Computed values

three-step thermal ALD of Ru on the Ru(0001) surface with sequential [RuCl2(CO)3]2, HI and H2 exposures, doses: 10 Pa for 2 s then 100 Pa for 10 s then 100 Pa for 10 s, with 5 s purges by a mean-field microkinetic model on RPBE//rev-vdW-DF2 (worse than guessing on published processes) (remark: this model missed its lab check; the model has no sink for the precursor's carbon, so any that stays limits growth; no sign that the precursor is stable) -> high-temperature end of the ALD window for a scan from 50 to 400 °C 375 °C
thermal ALD of Rh on Rh(111) from RhH(CO)4, then O3, doses: 10 Pa for 2 s then 100 Pa for 10 s, with 5 s purges by a mean-field microkinetic model on rev-vdW-DF2 (worse than guessing on published processes) (remark: this model missed its lab check; the model has no sink for the precursor's carbon, so any that stays limits growth; no sign that the precursor is stable; rests on which adsorbates are assumed to crowd each other; the precursor may go on decomposing, so the real window may end far lower; the film may be impure) -> high-temperature end of the ALD window for a scan from 50 to 400 °C 75 °C
Mo thermal ALD process MoCl4/CH3CH2I/H2 on Mo(110), doses: 10 Pa for 2 s then 100 Pa for 10 s then 100 Pa for 10 s, with 5 s purges by a mean-field microkinetic model on optB88-vdW//rev-vdW-DF2 (worse than guessing on published processes) (remark: this model missed its lab check) -> high-temperature end of the ALD window for a scan from 50 to 400 °C 400 °C
Ir thermal ALD process Ir(CH2CHCH2)3/O2/H2 on Ir(111), doses: 10 Pa for 2 s then 100 Pa for 10 s then 100 Pa for 10 s, with 5 s purges by a mean-field microkinetic model on r2SCAN+rVV10//rev-vdW-DF2 (worse than guessing on published processes) (remark: this model missed its lab check; the precursor already loosens a ligand as it lands; the model has no sink for the precursor's carbon, so any that stays limits growth; no sign that the precursor is stable) -> high-temperature end of the ALD window for a scan from 50 to 400 °C 300 °C